DFT results

Ag3KO2 (P-3m1, no. 164) / revPBE / formation energy -0.36 eV/atom
MoTiH (Cm, no. 8) / revPBE / formation energy -0.09 eV/atom
ThSi (thorium monosilicide) (P6_3/mmc, no. 194), B4-type starting model / MACE-MPA-0 (machine-learned potential) / formation energy -0.18 eV/atom [measured: ThSi (Pnma): formation enthalpy = -126 kJ/mol (298 K)]
Pd2Ru3Ge2Si3 (Cmmm, no. 65) / r2SCAN+D3(BJ) / formation energy -0.32 eV/atom
Zn2BaSi2 (Imm2, no. 44) / PET-MAD-S 1.6 (machine-learned potential) / formation energy -0.26 eV/atom
CoPdSi2 (P21) / WC (remark: doubtful: it includes the strain energy of another functional's geometry) / formation energy -0.47 eV/atom
HfTi2Nb2N5 (R3m) / PET-MAD-S 1.6 (machine-learned potential) / formation energy -1.63 eV/atom
Al2InAs2P (P3m1, no. 156) / r2SCAN+SOC / formation energy -0.56 eV/atom